PBEsol+DMFT predicts that HCoOCl in P63mc has a largest paramagnetic-state d-shell local moment at long times of 2.889 Bohr magnetons and a largest instantaneous d-shell moment m_inst of 2.908 Bohr magnetons.

PBEsol+DMFT predicts that the Zr_Co defect in L12 CoPt3 (site fraction 1/8) has a largest paramagnetic-state d-shell local moment at long times of 1.731 Bohr magnetons and a largest instantaneous d-shell moment m_inst of 1.944 Bohr magnetons.

PBEsol+DMFT gives the Vac_Pt^0 defect (site 1 of 4) in V2Pt9Au in P4/mmm (supercell of 24 atoms) a largest paramagnetic-state d-shell local moment at long times of 0.607 Bohr magnetons and a largest instantaneous d-shell moment m_inst of 1.940 Bohr magnetons.

PBEsol+DMFT predicts that Sr2Ti2As2OF2 in I4/mmm has a largest paramagnetic-state d-shell local moment at long times of 0.297 Bohr magnetons, a largest instantaneous d-shell moment m_inst of 1.485 Bohr magnetons and a ratio of the quasiparticle effective mass to the band mass of 1.424.

PBEsol+DMFT gives pseudobrookite MgTi2O5 a largest paramagnetic-state d-shell local moment at long times of 0.010 Bohr magnetons and a largest instantaneous d-shell moment m_inst of 1.165 Bohr magnetons.

PBEsol+DMFT gives Sn substituting for Ge in Mn3GeC in Pm-3m (1 in 7) a largest paramagnetic-state d-shell local moment at long times of 1.084 Bohr magnetons and a largest instantaneous d-shell moment m_inst of 2.168 Bohr magnetons.

PBEsol+DMFT gives the Mn_Te^0 defect in MnNiSTe in R3m (supercell of 28 atoms) a largest paramagnetic-state d-shell local moment at long times of 4.329 Bohr magnetons and a largest instantaneous d-shell moment m_inst of 4.387 Bohr magnetons.

PBEsol+DMFT gives Hf2Zr2VS10 in P3m1 a largest paramagnetic-state d-shell local moment at long times of 1.056 Bohr magnetons and a largest instantaneous d-shell moment m_inst of 1.923 Bohr magnetons.

PBEsol+DMFT gives Mn3Ga in Pm-3m a largest paramagnetic-state d-shell local moment at long times of 1.858 Bohr magnetons and a largest instantaneous d-shell moment m_inst of 2.603 Bohr magnetons.

PBEsol+DMFT gives a (0001) film of Fe2Co3 (about 8 Å thick ({111} on the underlying cubic axes)) a largest paramagnetic-state d-shell local moment at long times of 2.413 Bohr magnetons and a largest instantaneous d-shell moment m_inst of 2.682 Bohr magnetons.

PBEsol+DMFT gives Co4Pt5 in I4/mmm a largest paramagnetic-state d-shell local moment at long times of 1.339 Bohr magnetons and a largest instantaneous d-shell moment m_inst of 1.828 Bohr magnetons.

PBEsol+DMFT predicts that LiVTiSe4 in Cm has a largest paramagnetic-state d-shell local moment at long times of 1.630 Bohr magnetons, a largest instantaneous d-shell moment m_inst of 2.286 Bohr magnetons and a ratio of the quasiparticle effective mass to the band mass of 2.843.